Computed values

We ran r²SCAN on Ge2InNi3 [P6/mmm] and found that its C11 is 238 GPa, its C12 is 107 GPa, its C13 is 81.5 GPa, its C33 is 283 GPa and its C44 is 57.2 GPa.

We ran r²SCAN on As4HfNi3PdZr2 [Pm] and found that its C46 is 0.3 GPa.

We ran r²SCAN on AgCa2Sn [P4/mmm] and found that its C11 is 87.0 GPa, its C12 is 12.8 GPa, its C13 is 29.8 GPa, its C33 is 69.5 GPa, its C44 is 31.6 GPa and its C66 is 14.2 GPa.

When ilmenite-type MgO3Ti is calculated with r²SCAN, the C15 is 5.3 GPa.

When C11H11CuNO7 [P-1] is calculated with r2SCAN+rVV10, the C44 is 9.7 GPa, the C55 is 8.9 GPa, the C66 is 18.3 GPa, the C14 is 1.5 GPa, the C15 is -2.2 GPa and the C16 is -11.8 GPa.

When PrOI [P4/nmm] is calculated with r2SCAN+rVV10, the C11 is 117 GPa, the C12 is 27.7 GPa, the C13 is 16.3 GPa, the C33 is 26.8 GPa, the C44 is 14.8 GPa and the C66 is 43.2 GPa.

When Ba2Fe10NiO22Sn2 [P-3m1] is calculated with r2SCAN+U, the C11 is 287 GPa, the C12 is 118 GPa, the C13 is 87.6 GPa, the C33 is 197 GPa, the C44 is 53.7 GPa and the C14 is -3.3 GPa.

When F6PdV [P-1] is calculated with r2SCAN+U, the C24 is -17.5 GPa, the C25 is 10.1 GPa, the C26 is 0.7 GPa, the C34 is -1.3 GPa, the C35 is -3.5 GPa and the C36 is -2.1 GPa.

We ran r²SCAN on La2Cu3AgAs4 [P-4m2] and found that its C11 is 136 GPa, its C12 is 73.2 GPa, its C13 is 69.6 GPa, its C33 is 141 GPa, its C44 is 43.5 GPa and its C66 is 18.7 GPa.

We ran r²SCAN on Fe4TaZr3 [P4/mmm] and found that its C11 is 288 GPa, its C12 is 85.0 GPa, its C13 is 87.7 GPa, its C33 is 272 GPa, its C44 is 43.3 GPa and its C66 is 47.1 GPa.

We ran r2SCAN+rVV10 on AlBa2SbTe5 [Cmc2_1] and found that its C44 is 12.8 GPa, its C55 is 31.4 GPa and its C66 is 20.5 GPa.

We ran r²SCAN on Ho2RhSi3 [P6_3/mmc] and found that its C11 is 277 GPa, its C12 is 93.2 GPa, its C13 is 50.8 GPa, its C33 is 158 GPa and its C44 is 68.0 GPa.

We ran r²SCAN on AuS3Se4Y8 [R-3m] and found that its C11 is 135 GPa, its C12 is 47.9 GPa, its C13 is 60.8 GPa, its C33 is 119 GPa, its C44 is 61.3 GPa and its C14 is -25.7 GPa.

When Ir2Sr13 [P-1] is calculated with r²SCAN, the C11 is 24.0 GPa, the C12 is 6.3 GPa, the C13 is 6.5 GPa, the C22 is 24.8 GPa, the C23 is 9.4 GPa and the C33 is 26.0 GPa.

We ran r²SCAN on LiEuAsS3 [P21/c] and found that its C44 is 29.3 GPa, its C55 is 23.0 GPa, its C66 is 22.7 GPa, its C15 is 13.1 GPa, its C25 is 2.5 GPa and its C35 is 3.5 GPa.

We ran r2SCAN+rVV10 on C10H18CaO5 [P-1] and found that its C24 is 7.7 GPa, its C25 is -2.2 GPa, its C26 is 6.8 GPa, its C34 is 49.6 GPa, its C35 is -4.9 GPa and its C36 is -0.3 GPa.

We ran r²SCAN on CaMgRh [Pnma] and found that its C44 is 42.3 GPa, its C55 is 29.3 GPa and its C66 is 37.5 GPa.

When K2Ca(SO4)2·H2O [P2_1/m] is calculated with r²SCAN, the C44 is 21.2 GPa, the C55 is 10.7 GPa, the C66 is 19.1 GPa, the C15 is 0.0 GPa, the C25 is -0.4 GPa and the C35 is -4.6 GPa.

When RbHC4O4Cl6 [C2/c] is calculated with r2SCAN+rVV10, the C11 is 19.4 GPa, the C12 is 12.6 GPa, the C13 is 9.0 GPa, the C22 is 21.8 GPa, the C23 is 10.4 GPa and the C33 is 25.6 GPa.

We ran r2SCAN+U on KO11V6 [P2_1] and found that its C46 is -0.4 GPa.

We ran r²SCAN on CaLa2O6Pt [P2_1/c] and found that its C46 is 4.1 GPa.

When BiLuO4 [P2_1/c] is calculated with r²SCAN (remark: elastically unstable), the C11 is 185 GPa, the C12 is 61.1 GPa, the C13 is 55.8 GPa, the C22 is 254 GPa, the C23 is 64.4 GPa and the C33 is 227 GPa.

We ran r²SCAN on As4Ir2Sr3 [C2/m] and found that its C46 is 9.8 GPa.

When Ag2F5Pd [Immm] is calculated with r²SCAN, the C44 is 4.2 GPa, the C55 is 11.6 GPa and the C66 is 9.0 GPa.

We ran r²SCAN on Fe5MnZr6 [Immm] and found that its C44 is 31.9 GPa, its C55 is 56.7 GPa and its C66 is 35.5 GPa.

When O5Pb3Ti [P2_1] is calculated with r²SCAN, the C11 is 50.8 GPa, the C12 is 17.5 GPa, the C13 is 6.7 GPa, the C22 is 42.0 GPa, the C23 is 12.1 GPa and the C33 is 62.1 GPa.

When CaCo2SbN [Cmcm] is calculated with r²SCAN, the C44 is 51.2 GPa, the C55 is 53.4 GPa and the C66 is 34.8 GPa.

When As5PSc6 [C2/m] is calculated with r²SCAN, the C46 is 16.8 GPa.

When Rh3PtGe4 [Pm] is calculated with r²SCAN, the C11 is 338 GPa, the C12 is 127 GPa, the C13 is 127 GPa, the C22 is 205 GPa, the C23 is 140 GPa and the C33 is 259 GPa.

We ran r²SCAN on Ca5LaN4 [C2/m] and found that its C44 is 27.1 GPa, its C55 is 25.2 GPa, its C66 is 43.0 GPa, its C15 is -3.3 GPa, its C25 is -2.5 GPa and its C35 is -2.4 GPa.

We ran r2SCAN+rVV10 on β-GeSe2 [P2_1/c] and found that its C44 is 4.9 GPa, its C55 is 5.2 GPa, its C66 is 14.7 GPa, its C15 is -0.8 GPa, its C25 is 1.1 GPa and its C35 is -0.3 GPa.

We ran r²SCAN on GaGe3Sr4 [Pmm2] and found that its C44 is 26.6 GPa, its C55 is 28.4 GPa and its C66 is 41.1 GPa.